With r²SCAN, we obtain for the Hf₆Cs₂O₁₃ (100) surface (C2/m) an ionization potential (IP) of 4.98 eV.

Calculations on the HgNa₄P₂ (0001) surface (R3̄m) with r2SCAN+rVV10 yield an ionization potential (IP) of 3.19 eV.

Calculations on the TaAlO₄ (100) surface (I4₁md) with r²SCAN yield an ionization potential (IP) of 7.99 eV.

With r2SCAN+rVV10, we obtain for the β-NaFeO2-type MgSiN₂ (100) surface an ionization potential (IP) of 4.95 eV.